| compound | symmetry | system | functional | mean NN distance [Å] | mean bond length between the Pd site and its 12 nearest neighbours [Å] |
|---|---|---|---|---|---|
| Pt-Pd compound Pt₃Pd₂ | P-3m1 | using the Pt₃Au₂ cell parameters | r²SCAN | 2.794 | 2.832 |